Computed values

Pd5 Pt3 in R3̄m, no. 166 was studied in r²SCAN, where its magnitude of the Pd spin magnetic moment with spin-orbit coupling equals 0.23 μB, its magnitude of the Pt spin magnetic moment with spin-orbit coupling equals 0.21 μB and its total spin magnetization with SOC equals 1.71 μB per formula unit.